[PET-OMAD-S (machine-learned potential)] SrCaPt3Zn (R3m), at 10 GPa: volume per atom = 17 Å³ per atom